Calculated properties

formula; symmetry; system; method; remark; result
TiSiO4 (titanium orthosilicate); Cmmm; (311)-oriented surface; r²SCAN; -; surface energy 1.01 J/m²
Y12Co6Ag; Im-3; (110)-oriented surface; r²SCAN; on (110), C next to Y, H to Co and Y; "barrier to splitting adsorbed CH4 in r2SCAN 0.68 eV; barrier to splitting gaseous CH4 in r2SCAN 0.453 eV; energy of CH4's fragments side by side in r2SCAN -0.72 eV; transition-state energy for splitting CH4 in r2SCAN 0.45 eV"
β-triboron silicide; -; Cl_i; the study of a defect (r2SCAN, against HSE06's band edges); -; "defect's formation energy in mid-gap, under the growth that favours it 3.56 eV; interstitial's formation energy in mid-gap, from its element 1.80 eV"
Th2Re2Si2C; C2/m; (20-1) surface; r²SCAN; -; surface energy 1.43 J/m²
LiTiNbO5; Pnma; -; r²SCAN; -; "density 4.03 g/cm³; energy above competing phases 25 meV/atom; cohesive energy 6.33 eV/atom"
VOCl (vanadium oxymonochloride); Pmmn; (001)-oriented surface; r2SCAN+rVV10; -; ionization potential 6.10 eV
ZnBeGe2N4; I-4; -; r2SCAN+rVV10; -; energy of formation -0.57 eV per atom
Mo2Ni3Si; P63/mmc; -; r²SCAN; -; computed band gap 0.00 eV